Computed values

vdW-DF-cx gives Tl2CuCl2Br2 (space group I4/mmm) (remark: doubtful: it includes the strain energy of another functional's geometry) an enthalpy of formation of -0.90 eV/atom.
SOGGA gives Mo3Al4 (space group I4/mmm) an enthalpy of formation of -0.17 eV/atom.
r²SCAN predicts that Na2MnI6 (space group Fm-3m) has an enthalpy of formation of -0.92 eV/atom.
HSE06 gives In2CS (space group P-4m2) (remark: doubtful: it includes the strain energy of another functional's geometry) an enthalpy of formation of 0.13 eV/atom.
HSE06 gives PtPdFe3 (space group I4mm) (remark: doubtful: it includes the strain energy of another functional's geometry) an enthalpy of formation of -0.23 eV/atom.
PET-OMat-S (machine-learned potential) predicts that PtPd2Ga (space group P4/mmm) has an enthalpy of formation of -0.46 eV/atom.
r²SCAN predicts that Pd3ZrSSe4 (space group P3m1) (remark: doubtful: it includes the strain energy of another functional's geometry) has an enthalpy of formation of -0.56 eV/atom.
r²SCAN predicts that Pb2CuInO3S (space group P4/nmm) has an enthalpy of formation of -1.07 eV/atom.
OFR2 predicts that BaSrSi4 (space group P2/m) (remark: doubtful: it includes the strain energy of another functional's geometry) has an enthalpy of formation of -0.42 eV/atom.
vdW-DF-C09 gives Sn2Cd2SeTe3 (space group P3m1) (remark: doubtful: it includes the strain energy of another functional's geometry) an enthalpy of formation of -0.10 eV/atom.
PBEsol predicts that Ta2Ru4NiRh (space group P4/mmm) has an enthalpy of formation of -0.30 eV/atom.
HSE06 predicts that SrMgAg2Au3 (space group C2) has an enthalpy of formation of -0.44 eV/atom.
r²SCAN predicts that PtNi2CuRu4 (space group P4mm) has an enthalpy of formation of 0.22 eV/atom.
PET-MAD-S 1.6 (machine-learned potential) gives Mg6SnSiNF (space group F-43m) an enthalpy of formation of -0.80 eV/atom.
MACE-MPA-0 (machine-learned potential) gives CoRuNi2Cu8 (space group I4/mmm) an enthalpy of formation of 0.10 eV/atom.
HSE06+D3(BJ) gives NbPtS2TeSe (space group P1) (P1 site ordering, fraction of unlike pairs = 80%) (remark: doubtful: it includes the strain energy of another functional's geometry) an enthalpy of formation of -0.63 eV/atom.
LDA gives Mo3VTe8 (space group Imm2) (remark: doubtful: it includes the strain energy of another functional's geometry) an enthalpy of formation of -0.23 eV/atom.
PET-OMat-S (machine-learned potential) predicts that Fe4IrRhSi2 (space group P-4m2) has an enthalpy of formation of -0.36 eV/atom.
MACE-MPA-0 (machine-learned potential) gives HgPb4S5 (space group R-3m) an enthalpy of formation of -0.42 eV/atom.
PBEsol predicts that K2CaBr4 (space group I4/mmm) has an enthalpy of formation of -1.97 eV/atom.
PBEsol predicts that W4GaTe4Se4 (space group F-43m) has an enthalpy of formation of -0.30 eV/atom.
TPSS gives YbPt3B2 (space group P6/mmm) an enthalpy of formation of -0.62 eV/atom.
r²SCAN+rVV10 predicts that ZrNiCuSi2 (space group I-4m2) has an enthalpy of formation of -0.72 eV/atom.
PBEsol gives LaPdPtGe2 (space group F222) (F222 ordered phase) an enthalpy of formation of -0.90 eV/atom.
PBEsol predicts that Y2MoCo2 (space group Immm) has an enthalpy of formation of -0.13 eV/atom.
mBEEF predicts that HfSn2PtSe8 (space group P3m1) (remark: doubtful: it includes the strain energy of another functional's geometry) has an enthalpy of formation of -0.59 eV/atom.
r²SCAN predicts that PAuF6 (space group Fm-3m) has an enthalpy of formation of -2.12 eV/atom.
SevenNet-l3i5 (machine-learned potential) gives CuMoSe4 (space group P1) (P1 site ordering, fraction of unlike pairs = 50%) an enthalpy of formation of -0.19 eV/atom.
SevenNet-l3i5 (machine-learned potential) gives CdHg2Zn2Se5 (space group R3m) an enthalpy of formation of -0.47 eV/atom.
HSE06 predicts that ScPt2Ga (space group Cmcm) has an enthalpy of formation of -1.20 eV/atom.
PET-OMat-S (machine-learned potential) predicts that VCu2 (space group Immm) has an enthalpy of formation of 0.12 eV/atom.
r²SCAN predicts that MgHf4Co5 (space group P4/mmm) has an enthalpy of formation of -0.22 eV/atom.